First-principles data

1. a-In–Ga–Zn–O with cation ratio In:Ga:Zn = 1:4:1, Ga atom (neighbours O at 1.86, 1.93, 1.94, 2.04 and 2.26 Å; H at 1.85 Å; nearest metal Zn at 2.84 Å; 1.85 Å from the defect) at an O vacancy holding one H (charge 0; as H on metal; the missing O was bonded to 2 Ga; nearest metals Ga at 1.7 Å, Ga at 2.1 Å, Ga at 2.7 Å, Zn at 2.8 Å and Zn at 3.1 Å): LAK on r2SCAN geometries (remark: not checked against measurements; a learned potential made the glass; it may ionize in a larger cell; the isotropic part lacks core polarization; this form is never the stable one in HSE06) ⁶⁹Ga isotropic HFC constant 292 MHz, smallest-magnitude principal value of the ⁶⁹Ga hyperfine tensor 275 MHz, ⁶⁹Ga hyperfine tensor eigenvalue of second-largest magnitude 277 MHz, largest-magnitude principal component of the gallium-69 hyperfine interaction 325 MHz
2. InGaZnO$_4$ in a low-density amorphous state at 5.24 g/cm³, Ga atom (neighbours O at 1.81, 1.83, 1.85 and 1.88 Å; nearest metal Ga at 3.15 Å; 4.76 Å from the defect) at an O vacancy holding one H (charge 0; as H on metal; the missing O was bonded to 2 Ga and 1 Zn; nearest metals Zn at 1.6 Å, Ga at 1.9 Å, Ga at 2.7 Å, Zn at 2.8 Å and Zn at 3.6 Å): HSE06 on r2SCAN geometries (remark: not checked against measurements; a learned potential made the glass; this method's Ga and In couplings were 30 to 70% too small in two measured radicals; the isotropic part lacks core polarization; this form is never the stable one in HSE06) ⁶⁹Ga isotropic HFC constant 51.3 MHz, smallest-magnitude principal value of the ⁶⁹Ga hyperfine tensor 48.2 MHz, ⁶⁹Ga hyperfine tensor eigenvalue of second-largest magnitude 48.8 MHz, largest-magnitude principal component of the gallium-69 hyperfine interaction 56.9 MHz
3. a-In–Ga–Zn–O with cation ratio In:Ga:Zn = 2:3:1, Ga atom (neighbours O at 1.88, 1.91 and 1.91 Å; nearest metal Zn at 2.66 Å; 3.56 Å from the defect) with the most spin in its sphere at an O vacancy holding one H (charge 0; as H on metal; the missing O was bonded to 1 In, 2 Ga and 1 Zn; nearest metals Ga at 1.8 Å, Ga at 2.2 Å, In at 2.4 Å, Zn at 2.9 Å and Ga at 3.6 Å): HSE06 on r2SCAN geometries (remark: not checked against measurements; a learned potential made the glass; it may ionize in a larger cell; this method's Ga and In couplings were 30 to 70% too small in two measured radicals; the isotropic part lacks core polarization; this form is never the stable one in HSE06) ⁶⁹Ga isotropic HFC constant 3236 MHz, smallest-magnitude principal value of the ⁶⁹Ga hyperfine tensor 3180 MHz, ⁶⁹Ga hyperfine tensor eigenvalue of second-largest magnitude 3182 MHz, largest-magnitude principal component of the gallium-69 hyperfine interaction 3345 MHz
4. a-In–Ga–Zn–O with cation ratio In:Ga:Zn = 1:1:2, Ga atom (neighbours O at 1.87, 1.91 and 1.91 Å; nearest metal Zn at 2.89 Å; 3.44 Å from the defect) with the most spin in its sphere at an O vacancy holding one H (charge 0; as H on metal; the missing O was bonded to 2 Ga and 1 Zn; nearest metals Ga at 1.5 Å, Zn at 2.0 Å, In at 3.0 Å, Zn at 3.2 Å and Zn at 3.3 Å): LAK on r2SCAN geometries (remark: not checked against measurements; a learned potential made the glass; the isotropic part lacks core polarization; this form is never the stable one in HSE06) ⁶⁹Ga isotropic HFC constant 3501 MHz, smallest-magnitude principal value of the ⁶⁹Ga hyperfine tensor 3422 MHz, ⁶⁹Ga hyperfine tensor eigenvalue of second-largest magnitude 3422 MHz, largest-magnitude principal component of the gallium-69 hyperfine interaction 3658 MHz
5. a-InGaO (In:Ga = 1:5), Ga atom (neighbours O at 1.87, 1.87, 2.07 and 2.12 Å; nearest metal Ga at 2.97 Å; 3.71 Å from the defect) with the most spin in its sphere at an O vacancy holding one H (charge 0; as H on metal; the missing O was bonded to 1 In and 2 Ga; nearest metals Ga at 1.8 Å, Ga at 2.2 Å, In at 2.2 Å, Ga at 2.9 Å and Ga at 3.3 Å): HSE06 on r2SCAN geometries (remark: not checked against measurements; a learned potential made the glass; it may ionize in a larger cell; this method's Ga and In couplings were 30 to 70% too small in two measured radicals; the isotropic part lacks core polarization; this form is never the stable one in HSE06) ⁶⁹Ga isotropic HFC constant 3017 MHz, smallest-magnitude principal value of the ⁶⁹Ga hyperfine tensor 2945 MHz, ⁶⁹Ga hyperfine tensor eigenvalue of second-largest magnitude 2949 MHz, largest-magnitude principal component of the gallium-69 hyperfine interaction 3158 MHz
6. amorphous Ga-Zn oxide (Ga:Zn = 2:1), Ga atom (neighbours O at 1.83, 1.84 and 1.87 Å; nearest metal Ga at 2.71 Å; 1.72 Å from the defect) with the most spin in its sphere at an O vacancy (charge +1; the missing O was bonded to 2 Ga and 1 Zn; nearest metals Ga at 1.7 Å, Ga at 1.7 Å, Zn at 2.1 Å, Zn at 3.6 Å and Zn at 3.8 Å): HSE06 on r2SCAN geometries (remark: not checked against measurements; a learned potential made the glass; this method's Ga and In couplings were 30 to 70% too small in two measured radicals; the isotropic part lacks core polarization; this form is never the stable one in HSE06) ⁶⁹Ga isotropic HFC constant 1222 MHz, smallest-magnitude principal value of the ⁶⁹Ga hyperfine tensor 1160 MHz, ⁶⁹Ga hyperfine tensor eigenvalue of second-largest magnitude 1163 MHz, largest-magnitude principal component of the gallium-69 hyperfine interaction 1344 MHz
7. a-GaZnO (Ga:Zn = 5:1), Ga atom (neighbours O at 1.84, 1.89, 1.92, 2.06 and 2.09 Å; nearest metal Ga at 2.88 Å; 2.98 Å from the defect) at an O vacancy (charge +1; the missing O was bonded to 4 Ga; nearest metals Ga at 1.8 Å, Ga at 2.0 Å, Ga at 2.2 Å, Ga at 2.4 Å and Ga at 3.0 Å): DFT-r2SCAN (remark: not checked against measurements; a learned potential made the glass; this method's Ga and In couplings were 30 to 70% too small in two measured radicals; the isotropic part lacks core polarization; this form is never the stable one in HSE06) ⁶⁹Ga isotropic HFC constant 139 MHz, smallest-magnitude principal value of the ⁶⁹Ga hyperfine tensor 135 MHz, ⁶⁹Ga hyperfine tensor eigenvalue of second-largest magnitude 135 MHz, largest-magnitude principal component of the gallium-69 hyperfine interaction 146 MHz
8. a-In–Ga–Zn–O with cation ratio In:Ga:Zn = 1:3:6, Ga atom (neighbours O at 1.80, 1.82 and 1.84 Å; nearest metal Zn at 2.66 Å; 2.26 Å from the defect) at an O vacancy holding one H (charge 0; as H on metal; the missing O was bonded to 2 Ga and 1 Zn; nearest metals Ga at 1.7 Å, Zn at 2.0 Å, Ga at 2.3 Å, Zn at 3.2 Å and Ga at 3.3 Å): HSE06 on r2SCAN geometries (remark: not checked against measurements; a learned potential made the glass; this method's Ga and In couplings were 30 to 70% too small in two measured radicals; the isotropic part lacks core polarization; this form is never the stable one in HSE06) ⁶⁹Ga isotropic HFC constant 690 MHz, smallest-magnitude principal value of the ⁶⁹Ga hyperfine tensor 629 MHz, ⁶⁹Ga hyperfine tensor eigenvalue of second-largest magnitude 634 MHz, largest-magnitude principal component of the gallium-69 hyperfine interaction 806 MHz
9. amorphous In-Ga-Zn oxide (In:Ga:Zn = 1:2:1), Ga atom (neighbours O at 1.87, 1.88, 1.90 and 2.02 Å; nearest metal Zn at 2.83 Å; 1.85 Å from the defect) at an O vacancy with one H 3.7 Å away (charge 0; as H on metal; the missing O was bonded to 1 In and 2 Ga; the metals nearest to the vacant site are In at 1.7 Å, Ga at 1.8 Å, In at 2.7 Å, Ga at 2.8 Å and Ga at 3.2 Å): LAK on r2SCAN geometries (remark: not checked against measurements; a learned potential made the glass; it may ionize in a larger cell; the isotropic part lacks core polarization; this form is never the stable one in HSE06) ⁶⁹Ga isotropic HFC constant 893 MHz, smallest-magnitude principal value of the ⁶⁹Ga hyperfine tensor 860 MHz, ⁶⁹Ga hyperfine tensor eigenvalue of second-largest magnitude 862 MHz, largest-magnitude principal component of the gallium-69 hyperfine interaction 957 MHz
10. a-InGaO (In:Ga = 2:1), Ga atom (neighbours O at 1.84, 1.86, 1.87 and 2.18 Å; H at 2.05 Å; nearest metal Ga at 2.89 Å; 1.92 Å from the defect) at an O vacancy holding one H (charge 0; as H on metal; the missing O was bonded to 2 In and 2 Ga; nearest metals Ga at 1.9 Å, Ga at 2.1 Å, In at 2.2 Å, In at 2.6 Å and Ga at 3.4 Å): DFT-r2SCAN (remark: not checked against measurements; a learned potential made the glass; the structure isn't a minimum in HSE06; it may ionize in a larger cell; this method's Ga and In couplings were 30 to 70% too small in two measured radicals; the isotropic part lacks core polarization; this form is never the stable one in HSE06) ⁶⁹Ga isotropic HFC constant 316 MHz, smallest-magnitude principal value of the ⁶⁹Ga hyperfine tensor 300 MHz, ⁶⁹Ga hyperfine tensor eigenvalue of second-largest magnitude 301 MHz, largest-magnitude principal component of the gallium-69 hyperfine interaction 346 MHz
11. amorphous Ga-Zn oxide (Ga:Zn = 1:2), Ga atom (neighbours O at 1.85, 1.92, 1.94, 2.05 and 2.08 Å; nearest metal Ga at 2.79 Å; 5.01 Å from the defect) at an O vacancy holding one H (charge 0; as H on metal; the missing O was bonded to 4 Zn; nearest metals Zn at 1.5 Å, Zn at 1.6 Å, Zn at 1.8 Å, Zn at 2.4 Å and Zn at 3.5 Å): DFT-r2SCAN (remark: not checked against measurements; a learned potential made the glass; this method's Ga and In couplings were 30 to 70% too small in two measured radicals; the isotropic part lacks core polarization; this form is never the stable one in HSE06) ⁶⁹Ga isotropic HFC constant 36.8 MHz, smallest-magnitude principal value of the ⁶⁹Ga hyperfine tensor 34.5 MHz, ⁶⁹Ga hyperfine tensor eigenvalue of second-largest magnitude 35.0 MHz, largest-magnitude principal component of the gallium-69 hyperfine interaction 40.9 MHz
12. a-In–Ga–Zn–O with cation ratio In:Ga:Zn = 1:3:2, Ga atom (neighbours O at 1.84, 1.84 and 1.87 Å; nearest metal Zn at 2.79 Å; 1.93 Å from the defect) with the most spin in its sphere at an O vacancy with one H 3.9 Å away (charge 0; as H on metal; the missing O was bonded to 2 Ga and 1 Zn; the metals nearest to the vacant site are Zn at 1.4 Å, Ga at 1.9 Å, Ga at 2.3 Å, Zn at 3.1 Å and Zn at 3.7 Å): LAK on r2SCAN geometries (remark: not checked against measurements; a learned potential made the glass; the isotropic part lacks core polarization; this form is never the stable one in HSE06) ⁶⁹Ga isotropic HFC constant 1393 MHz, smallest-magnitude principal value of the ⁶⁹Ga hyperfine tensor 1318 MHz, ⁶⁹Ga hyperfine tensor eigenvalue of second-largest magnitude 1320 MHz, largest-magnitude principal component of the gallium-69 hyperfine interaction 1540 MHz
13. a-GaZnO (Ga:Zn = 1:1), Ga atom (neighbours O at 1.84, 1.85, 1.89 and 1.94 Å; nearest metal Zn at 3.00 Å; 4.5 Å from the defect) at an O vacancy holding one H (charge 0; as H on metal; the missing O was bonded to 1 Ga and 3 Zn; nearest metals Zn at 1.9 Å, Zn at 2.1 Å, Ga at 2.1 Å, Zn at 3.0 Å and Ga at 3.3 Å): LAK on r2SCAN geometries (remark: not checked against measurements; a learned potential made the glass; the structure isn't a minimum in HSE06; it may ionize in a larger cell; the isotropic part lacks core polarization; this form is never the stable one in HSE06) ⁶⁹Ga isotropic HFC constant 146 MHz, smallest-magnitude principal value of the ⁶⁹Ga hyperfine tensor 145 MHz, ⁶⁹Ga hyperfine tensor eigenvalue of second-largest magnitude 145 MHz, largest-magnitude principal component of the gallium-69 hyperfine interaction 148 MHz
14. a-In–Ga–Zn–O with cation ratio In:Ga:Zn = 4:2:3, Ga atom (neighbours O at 1.88 and 1.90 Å; H at 1.62 Å; nearest metal Zn at 3.07 Å; 1.62 Å from the defect) with the most spin in its sphere at an O vacancy with one H 2.8 Å away (charge 0; as H on metal; the missing O was bonded to 2 In and 1 Ga; the metals nearest to the vacant site are Ga at 1.8 Å, Ga at 2.3 Å, In at 2.4 Å, Zn at 2.5 Å and In at 2.9 Å): DFT-r2SCAN (remark: not checked against measurements; a learned potential made the glass; it may ionize in a larger cell; this method's Ga and In couplings were 30 to 70% too small in two measured radicals; the isotropic part lacks core polarization; this form is never the stable one in HSE06) ⁶⁹Ga isotropic HFC constant 2463 MHz, smallest-magnitude principal value of the ⁶⁹Ga hyperfine tensor 2381 MHz, ⁶⁹Ga hyperfine tensor eigenvalue of second-largest magnitude 2387 MHz, largest-magnitude principal component of the gallium-69 hyperfine interaction 2620 MHz
15. a-In–Ga–Zn–O with cation ratio In:Ga:Zn = 2:1:1, Ga atom (neighbours O at 1.80, 1.90 and 1.98 Å; nearest metal In at 2.99 Å; 1.69 Å from the defect) with the most spin in its sphere at an O vacancy with one H 3.4 Å away (charge 0; as H on metal; the missing O was bonded to 3 In and 1 Zn; the metals nearest to the vacant site are Ga at 1.7 Å, In at 1.8 Å, In at 2.3 Å, Zn at 2.9 Å and In at 3.6 Å): DFT-r2SCAN (remark: not checked against measurements; a learned potential made the glass; this method's Ga and In couplings were 30 to 70% too small in two measured radicals; the isotropic part lacks core polarization; this form is never the stable one in HSE06) ⁶⁹Ga isotropic HFC constant 2330 MHz, smallest-magnitude principal value of the ⁶⁹Ga hyperfine tensor 2262 MHz, ⁶⁹Ga hyperfine tensor eigenvalue of second-largest magnitude 2265 MHz, largest-magnitude principal component of the gallium-69 hyperfine interaction 2462 MHz